Calculated properties

| crystal | space group | method | remark | maximum zone-center phonon frequency (no LO-TO splitting) [cm-1] |
|---|---|---|---|---|
| NbSi3CGe3 | Pmm2, No. 25 | GFN1-xTB (tight binding) | without LO-TO splitting | 752 |